First-principles data

tetragonal K2FeV2O7 (space group P-42_1m) was studied in DFT-r2SCAN, where its largest spin moment on one atom equals 3.610 μB.